Calculated properties

formula & system & functional & remark & result \\
\hline
O-precovered Ru(0001) (0.25 ML, hcp sites, 2×2) & C atom (in C9H9O3Ru; bonded to 3 C and Ru; one of 2 alike) of the adsorbed product of the step Ru(dmbd)(CO)3 → C9H9O3Ru* + H* (Ru(dmbd)(CO)3 dissociates at a C-H bond of one of the diene's methyls; dmbd = 2,3-dimethylbutadiene), adsorbate coverage of 0.99 per nm² & RPBE ΔSCF on r2SCAN+rVV10 geometries & its lab check passed, but had no case like this; the product may have lower forms & C 1s XPS peak position on a Fermi-referenced binding-energy scale calibrated with one measured line 284.67 eV \\
bare (111)-oriented rhodium surface & C atom (in C2H5; bonded to 2 H and C, and to 2 Rh of the surface) of reacted ZnEt2 (split into C2H5Zn (on Rh) and C2H5 (on Rh)), adsorbate coverage of 1.01 per nm² & r2SCAN ΔSCF on r2SCAN+rVV10 geometries & its lab check passed, but had no case like this; other products may be lower & C 1s XPS peak position on a Fermi-referenced binding-energy scale calibrated with one measured line 283.86 eV \\
p(2×1)-O/Mo(110) (0.5 ML, threefold hollow) & C atom (bonded to 3 H and C; 2.9 Å above the adsorbate-free surface's top heavy atom) of intact adsorbed AlEt3, adsorbate coverage of 0.89 per nm² & r2SCAN ΔSCF on r2SCAN+rVV10 geometries & its lab check passed, but had no case like this; at best metastable, as a reacted form is lower & C 1s XPS peak position on a Fermi-referenced binding-energy scale calibrated with one measured line 284.22 eV \\
hydroxylated monoclinic HfO2(-111), with 2.3 terminal OH and 2.3 bridging OH per nm² & C atom (in C8H11O2Si; bonded to 2 C and Si) of the adsorbed product of the step O-H* + SiPh(OMe)3 → O-SiPh(OMe)2* + MeOH, coverage 0.76 per nm² & r2SCAN ΔSCF on r2SCAN+rVV10 geometries & its lab check passed, but had no case like this; the product may have lower forms & C 1s XPS binding energy referred to the vacuum level of the surface before adsorption and calibrated to a single measured peak 288.68 eV \\
α-cristobalite SiO₂(101) slab with single (Q3) silanols at a coverage of 4.9 nm⁻² & C atom (in C13H17Hf; bonded to 3 C and Hf; one of 2 alike) of the adsorbed product of the step O-H* + Hf(MeCp)2Me(OMe) → O-Hf(MeCp)2Me* + MeOH, adsorbate coverage of 0.61 per nm² & PBEsol ΔSCF on r2SCAN+rVV10 geometries & its lab check passed, but had no case like this; the product may have lower forms & C 1s XPS binding energy referred to the vacuum level of the surface before adsorption and calibrated to a single measured peak 290.32 eV \\
Ir(111) with one fcc-bound O atom per four top-layer Ir atoms (2×2 periodicity) & C atom (in C9H15Pt; bonded to 2 H and C, and to Ir of the surface) of the adsorbed product of the step Pt(MeCp)Me3 → C9H15Pt* + H* (Pt(MeCp)Me3 dissociates at a C-H bond of the ring's methyl), adsorbate coverage of 0.98 per nm² & r2SCAN ΔSCF on r2SCAN+rVV10 geometries & its lab check passed, but had no case like this; the product may have lower forms & C 1s XPS peak position on a Fermi-referenced binding-energy scale calibrated with one measured line 283.54 eV \\
bare (110)-oriented tungsten surface & C atom (bonded to 3 H and Si; one of 5 alike) of intact adsorbed SiMe3(NHSiMe3), adsorbate coverage of 0.88 per nm² & PBEsol ΔSCF on r2SCAN+rVV10 geometries & its lab check passed, but had no case like this; at best metastable, as a reacted form is lower; the hole is probably overscreened in this small cell; a charge-transfer final state, so the main line may lie higher & C 1s XPS peak position on a Fermi-referenced binding-energy scale calibrated with one measured line 285.00 eV \\
bare, unpassivated (110) RuAl & C atom (bonded to 3 H and C; 4.0 Å above the adsorbate-free surface's top heavy atom) of intact adsorbed Si(OEt)4, adsorbate coverage of 1.00 per nm² & PBEsol ΔSCF on r2SCAN+rVV10 geometries & its lab check passed, but had no case like this; at best metastable, as a reacted form is lower; the hole is probably overscreened in this small cell; a charge-transfer final state, so the main line may lie higher & C 1s XPS peak position on a Fermi-referenced binding-energy scale calibrated with one measured line 284.99 eV \\
bare CoSi2(111), ending in a Si-Co-Si trilayer & C atom (in CH3Cl2Si; bonded to 3 H and Si) of reacted SiMeCl3 (split into CH3Cl2Si (on Co and Si) and Cl (on Co and Si)), coverage 0.91 per nm² & r2SCAN ΔSCF on r2SCAN+rVV10 geometries & its lab check passed, but had no case like this; other products may be lower & C 1s XPS peak position on a Fermi-referenced binding-energy scale calibrated with one measured line 283.80 eV \\
gaseous tris(dimethylamino)(methyl)silane (SiMe(NMe2)3) & C atom (bonded to 3 H and N; one of 6 alike), isolated molecular species & HSE06 ΔSCF on r2SCAN+rVV10 geometries & - & EB(C 1s) (E_vac = 0, calibrated to one experimental line) 291.06 eV; C 1s BE shift from C with 4 bonded H neighbors in CH₄ vapor 0.22 eV \\
bare, unpassivated NiSi(010) (space group No. 62, Pnma setting, b shortest) & C atom (bonded to 3 H and N; one of 3 alike) of intact adsorbed AlH3(NMe3), adsorbate coverage of 0.89 per nm² & r2SCAN ΔSCF on r2SCAN+rVV10 geometries & its lab check passed, but had no case like this; the thin slab distorts; the surface is metastable, as it has a lower form; at best metastable, as a reacted form is lower; the hole is probably overscreened in this small cell & C 1s XPS peak position on a Fermi-referenced binding-energy scale calibrated with one measured line 287.58 eV \\
Si(100)-(2×1), with one H on each dimer atom & C atom (in C4F5; bonded to 2 C, and to Si of the surface) of reacted hexafluorobutadiene (split into C4F5 (on Si) and F (on Si)), coverage 0.85 per nm² & PBEsol ΔSCF on r2SCAN+rVV10 geometries & its lab check passed, but had no case like this; other products may be lower & C 1s XPS binding energy referred to the vacuum level of the surface before adsorption and calibrated to a single measured peak 289.51 eV \\
amorphous Al₂O₃ bearing 7.2 OH groups per square nanometer & C atom (bonded to 3 H and C; one of 3 alike) of intact adsorbed tBuNH2, adsorbate coverage of 0.90 per nm² & HSE06 ΔSCF on r2SCAN+rVV10 geometries & one small patch, and a learned potential made the glass; the surface is metastable, as it has a lower form & C 1s XPS binding energy referred to the vacuum level of the surface before adsorption and calibrated to a single measured peak 290.62 eV \\
gaseous 1,2,4-triazole & C atom (bonded to H and 2 N; C-N 1.32 to 1.34 Å), isolated molecular species & RPBE ΔSCF on r2SCAN+rVV10 geometries & - & EB(C 1s) (E_vac = 0, calibrated to one experimental line) 292.59 eV; C 1s BE shift from C with 4 bonded H neighbors in CH₄ vapor 1.75 eV \\
Si₀.₅Ge₀.₅(100)-(2×1) slab whose dimer atoms each carry one H & C atom (in C2H6Ga; bonded to 3 H and Ga; one of 2 alike) of reacted GaMe3 (split into C2H6Ga (on Ge) and CH3 (on Si)), adsorbate coverage of 0.82 per nm² & HSE06 ΔSCF on r2SCAN+rVV10 geometries & its lab check passed, but had no case like this; one random arrangement of the alloy; other products may be lower & C 1s XPS binding energy referred to the vacuum level of the surface before adsorption and calibrated to a single measured peak 288.66 eV \\
amorphous Si₃N₄ (NH₂: 4.3 nm⁻², NH: 4.3 nm⁻²) & C atom (in C4F5; bonded to 2 C and F; C-C 1.35 to 1.43 Å, C-F 1.36 Å) of reacted hexafluorobutadiene (split into C4F5 (on N) and F (on Si)), adsorbate coverage of 0.86 per nm² & PBEsol ΔSCF on r2SCAN+rVV10 geometries & its lab check passed, but had no case like this; one small patch, and a learned potential made the glass; the surface is metastable, as it has a lower form; other products may be lower & C 1s XPS binding energy referred to the vacuum level of the surface before adsorption and calibrated to a single measured peak 290.53 eV \\
AlN(101̄0) with one NH₂ on each surface Al atom and one H on each surface N atom & C atom (in C3H9AlNO; bonded to 3 H and C; one of 2 alike) of the adsorbed product of the step N-AlMe(OiPr)* + NH3 → N-Al(NH2)(OiPr)* + CH4 (earlier: AlMe2(OiPr) monomer binds at N-H and loses Me as CH4), adsorbate coverage of 1.08 per nm² & r2SCAN ΔSCF on r2SCAN+rVV10 geometries & its lab check passed, but had no case like this; the product may have lower forms & C 1s XPS binding energy referred to the vacuum level of the surface before adsorption and calibrated to a single measured peak 289.37 eV \\
gaseous (cyclopentadienyl)trimethoxotitanium (TiCp(OMe)3) & C atom (bonded to 3 H and O; one of 3 alike), isolated molecular species & r2SCAN ΔSCF on r2SCAN+rVV10 geometries & - & EB(C 1s) (E_vac = 0, calibrated to one experimental line) 291.78 eV; C 1s BE shift from C with 4 bonded H neighbors in CH₄ vapor 0.94 eV; C 1s BE shift, initial-state part (reference: C bonded to 4 H in gas-phase CH₄) 1.68 eV; core-hole screening part of the C 1s CLS relative to C coordinated to 4 H in an isolated CH₄ molecule -0.74 eV \\
amorphous HfO₂ on an amorphous InGa₃Zn₂O₈ substrate & added C atom (bonded to 1 H at 1.10 Å, 2 O at 1.39 to 1.42 Å and 1 Ga at 2.04 Å; 0.9 Å into the amorphous InGa3Zn2O8 from the interface) at C on O's site with added H (charge +3; 0.7 Å into the amorphous InGa3Zn2O8 from the interface) in a stack & PBEsol ΔSCF on HSE06 geometries & atoms' shifts narrowly missed their lab check; one small model of the interface; includes a wider rearrangement of the stack; atoms move off their sites; a lower structure may be missing & C 1s core-level binding energy referenced to the a-InGa₃Zn₂O₈ VBM (calibrated against one experimental line) 285.26 eV \\
bare, unpassivated (110) InP & C atom (bonded to 2 H, O and C) of intact adsorbed EtOH, adsorbate coverage of 0.68 per nm² & PBEsol ΔSCF on r2SCAN+rVV10 geometries & its lab check passed, but had no case like this & C 1s XPS binding energy referred to the vacuum level of the surface before adsorption and calibrated to a single measured peak 291.70 eV \\
bare, unpassivated (110) NiAl & C atom (bonded to 3 H and O) of intact adsorbed SiMe3(OMe), adsorbate coverage of 1.08 per nm² & RPBE ΔSCF on r2SCAN+rVV10 geometries & its lab check passed, but had no case like this; the hole is probably overscreened in this small cell & C 1s XPS peak position on a Fermi-referenced binding-energy scale calibrated with one measured line 286.45 eV \\
hydroxyl-covered monoclinic ZrO₂(1̄11) with a bridging OH density of 4.5 × 10¹⁴ cm⁻² & C atom (in C9H24N3Zr; bonded to 3 H and N; one of 3 alike) of the adsorbed product of the step O-H* + Zr(NEtMe)4 → O-Zr(NEtMe)3* + HNEtMe, adsorbate coverage of 0.75 per nm² & r2SCAN ΔSCF on r2SCAN+rVV10 geometries & its lab check passed, but had no case like this; the product may have lower forms & C 1s XPS binding energy referred to the vacuum level of the surface before adsorption and calibrated to a single measured peak 289.93 eV \\
bare (0001)-oriented cobalt surface & C atom (in C7H10Pt; bonded to 3 H and Pt) of reacted Pt(MeCp)Me3 (split into C7H10Pt (on Co) and 2 × CH3 (on Co)), adsorbate coverage of 1.19 per nm² & PBEsol ΔSCF on r2SCAN+rVV10 geometries & its lab check passed, but had no case like this; other products may be lower & C 1s XPS peak position on a Fermi-referenced binding-energy scale calibrated with one measured line 283.33 eV \\